Simulation summary

Ga3Al3SbP2As3 (Cm) by GGA-PBEsol → average bond length from P to its 4 closest atoms 2.381 Å, average bond length from Sb to its 4 closest atoms 2.614 Å
Sc7NiBr12 (R-3), neutral scandium vacancy defect (next to 6 Br), 40-site supercell by r²SCAN → average outward relaxation of the first-neighbor shell around the defect 0.068 Å, largest displacement magnitude among host-lattice atoms 0.125 Å
SrLa5In4(110) (P4/mmm), thickness t = 8.3 Å by r²SCAN+D3(BJ)-ATM+SOC (remark: doubtful: it includes the strain energy of another functional's geometry) → surface formation energy 0.8 J/m²
Pt4Ag(10-11) (R-3m), thickness t = 9.5 Å by r²SCAN → mean density of states in a window of roughly ±0.2 eV centred on E_F 1.264 states/eV per atom